Simulation summary

Formula; Space group; Case; Method; Remark; Result
HfNbTa; P3m1; neutral niobium-on-tantalum antisite defect (NbTa), 27-site supercell, all Δμ = 0 relative to the elemental phases; MACE-MPA-0 (machine-learned potential); -; defect formation energy -0.09 eV
Cu9In2Ti; R-3m; lead-for-indium substitution (PbIn), 1/8 substitution; DFT-PBEsol; doubtful; substitution energy E_sub 0.75 eV
CdHg2Te4Zn; P1; -; DFT-r2SCAN; -; "lattice parameter a 4.556 Å; b 7.901 Å; unit-cell edge length c 7.908 Å"
Ga4TeS3; Cm; -; HSE06+D3; -; computed VBM–CBM gap 2.12 eV
ClI2Zr; Amm2; neutral iodine vacancy (VI) (site 3 of 3), cell size N_atoms = 32; rVV10; -; electronic density of states near the Fermi level (within about 0.4 eV) 0.708 states/eV per atom
C2Ge2Si3Sn; P3m1; neutral silicon vacancy (VSi) (site 6 of 6), cell size N_atoms = 48; DFT (LDA); -; electronic density of states near the Fermi level (within about 0.4 eV) 0.148 states/eV per atom
LiTl2GaF6; P-3m1; (11-20) surface, 5.9 Å film; HSEsol; -; computed direct band gap 5.934 eV
Ca4InSb; P4/mmm; cadmium-for-antimony substitution (CdSb), 1/4 substitution; DFT-r2SCAN; -; substitution energy E_sub 3.22 eV
Hf2S6Ti; P-31m; free-standing 2D crystal, 2 layers thick; DFT (LDA); -; computed VBM–CBM gap 0.58 eV
BaPt4In; F-43m; -; DFT (LDA); doubtful; electronic density of states near the Fermi level (within about 0.4 eV) 0.372 states/eV per atom
Mo3Nb4Ru2(0001) surface; P-3m1; 8.2 Å thick film; MS-PBEl; -; E_vac − EF 3.87 eV
Mo2NbS10W2; -; neutral sulfur vacancy (VS) (next to 2 Mo and 1 Nb) in a sheet, 30-site supercell, all Δμ = 0 relative to the elemental phases; DFT-r2SCAN; doubtful: it includes the strain energy of another functional's geometry; defect formation energy 2.84 eV